Relaxed structures from a DFT study of one triplet O2 molecule in amorphous Zr2Al2O7

They can include metastable forms, forms that only their symmetry keeps from distorting, and reference structures, such as a clean host or a free molecule. Many lattices were held, and may come from another functional. Learned potentials proposed many of the starting structures, and made any amorphous part.

A cell of the film with one added O2 (20 Al, 72 O and 20 Zr atoms, net moment 2 μB), relaxed in r2SCAN+rVV10:
112
Lattice="10.8683 -0.01 0.0486 -0.01 10.9929 -0.0074 0.0486 -0.0073 10.4312" pbc="T T T"
O 5.621 10.173 0.21
O 3.824 6.18 0.302
Al 2.057 6.788 0.275
O 0.254 7.139 0.315
Zr 7.644 10.056 0.377
Al 2.522 1.349 0.459
O 2.423 8.446 0.882
O 1.976 3.012 1.007
O 10.845 4.596 1.047
O 9.519 9.097 1.119
O 6.892 3.928 1.245
Al 7.263 6.579 1.423
Zr 3.962 9.983 1.444
O 4.041 1.189 1.502
Zr 0.7 9.323 1.571
O 1.858 10.911 1.721
Zr 8.262 2.42 1.775
O 7.696 0.378 1.939
Al 10.639 6.158 1.854
O 8.908 6.483 2.007
O 7.175 8.34 1.961
O 1.878 5.928 2.051
Zr 4.02 5.985 2.215
O 4.495 8.091 2.225
O 10.224 2.405 2.411
Zr 1.087 3.681 2.598
O 4.528 3.995 2.562
O 6.11 6.024 2.681
Al 4.549 2.197 2.815
Al 6.316 4.219 2.962
O 0.174 7.637 2.953
O 5.306 10.441 3.011
O 6.324 2.159 3.173
Zr 8.958 8.427 3.158
O 10.375 10.045 3.3
O 8.088 3.93 3.441
Al 6.869 0.286 3.56
O 2.471 9.52 3.648
O 10.669 5.194 3.665
Zr 10.545 0.946 3.833
O 1.395 2.022 3.803
Zr 5.636 8.511 3.791
O 8.537 1.342 4.118
O 2.381 4.405 4.225
O 3.523 6.668 4.18
O 7.46 9.583 4.175
Al 9.011 5.157 4.312
Zr 1.432 6.449 4.34
O 3.928 1.957 4.423
O 2.139 10.377 4.472
O 8.469 6.816 4.564
O 5.973 4.203 4.888
Zr 7.407 2.665 5.241
Al 2.404 2.76 5.187
O 4.539 9.497 5.273
O 6.414 0.666 5.352
Zr 4.315 5.231 5.45
O 5.928 7.176 5.492
O 1.405 8.065 5.574
O 10.649 0.351 5.796
O 9.154 8.836 5.835
O 8.732 4.321 5.871
Zr 4.387 0.619 5.998
Al 7.71 7.542 6.04
O 0.73 3.009 6.069
O 1.231 5.747 6.313
O 2.484 1.301 6.359
Zr 0.1 9.375 6.418
O 3.429 3.788 6.462
Zr 7.939 10.52 6.7
O 8.224 1.662 6.804
Al 0.747 1.402 6.899
O 3.743 6.472 6.989
Zr 4.74 8.446 6.995
O 6.87 8.848 7.049
Al 0.859 4.308 7.219
O 5.017 1.946 7.426
Al 1.875 7.101 7.362
O 8.035 6.504 7.523
Al 8.739 4.845 7.564
O 4.597 10.396 7.687
O 0.214 7.785 7.826
O 2.76 8.624 7.848
O 1.121 10.8 7.81
O 9.613 9.99 8.056
Al 3.71 3.157 8.165
O 10.4 1.787 8.277
O 10.315 4.609 8.295
O 1.869 3.613 8.502
O 7.584 3.902 8.46
O 7.17 0.061 8.556
O 5.318 7.35 8.705
Zr 8.236 1.889 8.842
O 4.844 4.445 8.906
Al 4.068 6.061 8.922
Al 7.01 7.09 8.894
Al 2.195 9.889 8.886
O 2.249 6.336 8.981
Al 10.674 0.222 9.226
Zr 5.11 0.706 9.233
O 3.602 2.024 9.509
Zr 10.041 8.233 9.485
O 8.019 8.291 9.643
O 6.481 2.169 9.945
Zr 0.346 3.235 9.926
Al 6.447 4.08 9.888
O 0.626 9.666 9.88
O 3.263 10.678 9.991
O 9.123 0.347 10.156
O 0.914 1.264 10.16
O 6.953 5.929 10.226
O 9.171 2.881 10.433

A cell of the film with one added O2 (20 Al, 72 O and 20 Zr atoms, net moment 2 μB), relaxed in r2SCAN+rVV10:
112
Lattice="10.8683 -0.01 0.0486 -0.01 10.9929 -0.0074 0.0486 -0.0073 10.4312" pbc="T T T"
O 9.136 2.959 0.116
Al 2.698 1.526 0.256
O 3.819 6.21 0.312
Al 2.074 6.843 0.257
O 5.705 10.141 0.281
O 0.286 7.115 0.355
Zr 7.77 10.029 0.454
O 2.415 8.461 0.901
O 2.147 3.094 1.021
O 0.025 4.601 1.102
O 9.49 8.973 1.175
O 4.166 1.232 1.285
O 6.995 3.973 1.307
Zr 3.936 9.846 1.381
Al 7.298 6.536 1.476
Zr 0.705 9.296 1.659
Al 10.678 6.172 1.908
O 7.158 8.29 1.926
Zr 8.391 2.381 1.959
O 7.678 0.333 2.063
O 1.91 5.938 2.115
O 8.933 6.431 2.102
Zr 4.005 5.905 2.211
O 4.486 8.017 2.162
O 10.421 2.3 2.358
O 4.622 3.967 2.465
O 2.285 10.489 2.511
Al 4.652 2.197 2.67
Zr 1.159 3.639 2.652
O 6.113 6.057 2.755
Al 6.37 4.254 3
O 0.202 7.67 2.982
O 10.191 10.159 3.132
O 5.088 10.446 3.124
O 6.376 2.122 3.211
Zr 8.932 8.432 3.176
O 8.128 3.994 3.477
Al 6.724 0.159 3.583
O 10.744 5.178 3.739
Zr 5.586 8.337 3.77
O 1.457 2.013 3.888
Zr 10.661 0.852 4.029
O 8.788 1.643 4.085
O 7.315 9.417 4.096
O 3.865 1.845 4.178
O 3.64 6.64 4.182
O 2.522 4.373 4.283
Al 9.062 5.205 4.354
Zr 1.503 6.432 4.375
Zr 3.078 10.947 4.518
O 8.525 6.855 4.63
O 5.99 4.218 4.885
O 1.215 10.366 4.852
O 4.22 9.293 5.149
Zr 7.515 2.654 5.232
O 6.869 0.549 5.328
Al 2.525 2.756 5.274
Zr 4.384 5.269 5.515
O 5.97 7.219 5.535
O 1.476 7.97 5.575
O 9.205 8.959 5.802
O 8.774 4.37 5.911
O 10.262 0.479 6.064
Al 7.767 7.674 6.051
O 2.498 1.152 6.18
O 0.858 3.014 6.208
O 5.322 1.963 6.29
O 1.368 5.705 6.367
Zr 0.207 9.443 6.41
O 3.557 3.718 6.566
Zr 8.124 10.664 6.774
Al 0.722 1.398 6.944
O 8.223 1.843 6.953
O 3.866 6.526 7.029
Zr 4.835 8.586 6.97
O 6.917 9.01 6.999
Al 0.815 4.363 7.307
Al 1.935 7.18 7.317
O 5.584 2.185 7.487
O 8.014 6.575 7.528
Al 8.712 4.911 7.59
O 2.817 8.752 7.667
O 0.269 7.807 7.788
O 4.554 10.537 7.815
O 1.211 10.911 7.905
O 9.735 10.023 8.165
Al 3.55 3.483 8.34
Al 2.83 10.349 8.345
O 10.481 1.829 8.443
O 10.273 4.656 8.353
O 7.599 3.983 8.554
O 7.226 0.137 8.676
O 1.831 3.808 8.669
O 5.364 7.522 8.742
Al 4.137 6.233 8.945
Al 7.047 7.164 8.934
Zr 8.307 1.967 8.97
O 4.844 4.556 8.985
O 2.333 6.505 8.958
O 3.664 1.979 9.185
Al 10.791 0.218 9.368
Zr 5.293 0.651 9.438
Zr 10.137 8.286 9.47
O 8.091 8.358 9.605
O 6.454 2.261 9.977
Al 6.503 4.159 9.979
O 3.214 10.72 10.04
Zr 0.323 3.236 10.067
O 0.529 9.71 10.092
O 9.187 0.413 10.296
O 6.939 5.993 10.261
O 1.016 1.274 10.352

A cell of the film with one added O2 (20 Al, 72 O and 20 Zr atoms, net moment 2 μB), relaxed in r2SCAN+rVV10:
112
Lattice="10.8683 -0.01 0.0486 -0.01 10.9929 -0.0074 0.0486 -0.0073 10.4312" pbc="T T T"
O 9.176 2.85 0.087
Al 2.035 6.765 0.15
O 5.579 10.297 0.216
Al 2.645 1.591 0.316
O 3.774 6.079 0.277
O 0.233 7.138 0.303
O 2.428 8.52 0.261
Zr 7.58 10.096 0.354
O 2.026 3.202 0.949
O 10.824 4.612 1.024
O 9.404 8.998 1.031
O 6.945 3.875 1.312
Zr 3.825 9.96 1.377
Al 7.129 6.589 1.475
O 3.804 1.167 1.603
Zr 0.638 9.162 1.551
Al 10.544 6.152 1.827
Zr 8.271 2.361 1.878
O 8.821 6.509 1.882
O 7.006 8.343 1.877
O 1.815 6.078 2.031
O 7.739 0.231 2.092
O 4.202 8.019 2.089
Zr 3.885 5.816 2.185
O 2.051 10.218 2.344
O 10.242 2.405 2.448
O 4.553 3.894 2.49
Zr 1.04 3.676 2.595
O 5.969 6.015 2.709
Al 4.536 2.134 2.826
O 0.04 7.642 2.94
Al 6.299 4.221 2.985
Zr 8.82 8.492 2.987
O 5.161 10.369 2.998
O 10.272 10.138 3.055
O 6.321 2.042 3.173
O 8.061 3.942 3.526
Al 6.708 0.143 3.563
O 10.62 5.181 3.61
O 1.451 2.005 3.74
Zr 5.24 8.404 3.725
Zr 10.58 0.912 3.862
O 2.419 4.438 4.115
O 3.519 6.718 4.149
O 8.635 1.44 4.2
O 7.16 9.299 4.187
Zr 1.39 6.512 4.303
Al 8.97 5.213 4.408
O 8.309 6.881 4.354
O 3.973 1.948 4.454
O 5.906 4.173 4.864
Al 2.434 2.709 5.149
O 6.458 0.564 5.34
Zr 7.391 2.649 5.272
O 4.305 9.447 5.271
Zr 4.298 5.267 5.429
O 5.847 7.205 5.421
Al 7.537 8.002 5.493
O 1.408 8.132 5.519
O 9.154 9.236 5.499
O 10.814 0.348 5.814
O 10.228 6.285 5.807
Zr 4.369 0.534 5.952
O 8.577 4.403 5.991
O 0.804 2.984 6.064
O 2.518 1.221 6.339
O 1.503 5.736 6.302
O 3.407 3.79 6.425
O 9.686 7.233 6.439
Zr 0.124 9.405 6.474
Zr 7.965 10.58 6.777
O 8.223 1.685 6.866
Al 0.839 1.374 6.977
O 3.833 6.47 6.996
Zr 4.818 8.435 7.009
O 6.959 8.813 6.97
Al 1.09 4.271 7.213
O 5.047 1.927 7.354
Al 2.008 7.13 7.376
O 4.782 10.379 7.642
Al 8.871 4.832 7.722
O 2.903 8.627 7.887
O 1.131 10.733 7.938
O 0.46 7.906 7.97
O 9.537 9.813 8.01
Al 3.829 3.153 8.101
O 10.464 1.736 8.347
O 10.507 4.504 8.27
O 8.548 6.482 8.28
O 1.974 3.423 8.488
O 7.217 0.057 8.635
O 7.68 3.902 8.589
O 5.382 7.307 8.686
O 4.944 4.44 8.829
Zr 8.287 1.896 8.926
Al 4.133 6.02 8.912
O 2.283 6.188 8.903
Al 7.042 7.024 9.032
Al 2.139 9.632 9.135
Zr 5.151 0.685 9.185
Al 10.76 0.248 9.378
Zr 9.867 8.13 9.435
O 3.843 2.17 9.561
O 7.838 8.41 9.667
Zr 0.362 3.269 9.928
O 6.527 2.139 9.995
Al 6.472 4.054 9.952
O 0.453 9.672 9.97
O 3.171 10.831 9.968
O 9.147 0.348 10.195
O 6.779 5.886 10.343
O 0.963 1.283 10.364

A cell of the film with one added O2 (20 Al, 72 O and 20 Zr atoms, net moment 2 μB), relaxed in r2SCAN+rVV10:
112
Lattice="10.8683 -0.01 0.0486 -0.01 10.9929 -0.0074 0.0486 -0.0073 10.4312" pbc="T T T"
Al 2.077 6.81 0.129
O 5.653 10.293 0.149
O 3.774 6.09 0.218
O 2.512 8.553 0.232
Zr 7.647 10.21 0.166
Al 2.713 1.539 0.297
O 0.307 7.238 0.354
O 0.12 4.648 0.926
O 2.113 3.14 0.959
O 9.361 9.039 0.986
O 6.987 3.914 1.221
Zr 3.925 9.928 1.366
Zr 8.291 2.296 1.531
Al 7.199 6.41 1.491
O 3.863 1.108 1.58
Zr 0.694 9.186 1.554
Al 10.68 6.166 1.797
O 7.703 0.268 1.934
O 7.095 8.16 1.927
O 1.901 6.155 2.01
Zr 3.961 5.841 2.129
O 8.876 6.248 2.121
O 4.338 8.001 2.091
O 10.185 2.361 2.301
O 4.555 3.863 2.387
O 2.15 10.149 2.362
Zr 1.076 3.644 2.573
Al 4.549 2.113 2.783
O 6.028 5.918 2.753
Al 6.288 4.103 2.913
O 0.063 7.662 2.911
Zr 8.841 8.446 2.99
O 5.318 10.343 2.956
O 6.34 2.084 3.084
O 10.277 10.118 3.074
O 8.092 3.881 3.321
Al 6.874 0.176 3.537
O 10.758 5.216 3.549
O 1.391 1.977 3.714
Zr 5.432 8.415 3.701
Zr 10.505 0.915 3.833
Al 9.003 5.321 3.932
O 8.521 1.201 4.13
O 2.429 4.391 4.061
O 3.563 6.672 4.125
O 7.384 9.368 4.188
Zr 1.45 6.522 4.275
O 3.964 1.93 4.393
O 8.504 6.923 4.493
O 5.952 4.126 4.812
Zr 7.385 2.62 5.149
Al 2.444 2.716 5.103
O 4.352 9.447 5.204
O 6.426 0.585 5.307
O 8.836 4.12 5.319
Zr 4.387 5.29 5.404
O 5.89 7.2 5.412
O 1.381 8.155 5.477
Al 7.637 7.869 5.731
O 10.721 0.34 5.803
Zr 4.378 0.514 5.892
O 9.19 8.98 5.93
O 0.815 2.979 6.026
O 1.294 5.774 6.228
O 2.514 1.218 6.265
O 3.444 3.81 6.351
Zr 0.188 9.41 6.532
Zr 8.014 10.591 6.718
O 8.241 1.745 6.759
O 6.789 9.053 6.84
Al 0.838 1.375 6.916
O 3.761 6.484 6.94
Zr 4.744 8.451 6.973
Al 1.069 4.288 7.141
O 8.856 5.865 7.155
O 5.062 1.925 7.318
O 7.825 6.723 7.266
Al 1.886 7.105 7.34
O 4.637 10.395 7.641
O 2.767 8.626 7.832
O 0.253 7.825 7.872
O 1.18 10.779 7.922
Al 3.842 3.146 8.029
O 9.605 10.097 8.212
O 10.497 1.796 8.309
O 2.039 3.436 8.398
O 10.675 4.532 8.378
O 7.585 4.048 8.524
O 7.253 0.178 8.575
O 5.418 7.306 8.592
Zr 8.307 2.047 8.739
O 4.892 4.455 8.759
Al 4.119 6.058 8.844
O 2.251 6.221 8.875
Al 9.1 4.839 8.976
Zr 5.167 0.695 9.122
Al 7.088 7.007 9.094
Al 2.178 9.69 9.133
Al 10.725 0.276 9.315
O 7.788 8.569 9.414
O 3.886 2.188 9.537
Zr 9.869 8.195 9.478
O 8.868 6.412 9.628
Zr 0.566 3.251 9.884
Al 6.342 4.071 9.893
O 6.597 2.183 9.98
O 0.51 9.742 9.996
O 3.239 10.842 9.966
O 9.26 3.326 10.195
O 9.125 0.772 10.31
O 1.019 1.27 10.305
O 6.554 5.902 10.379
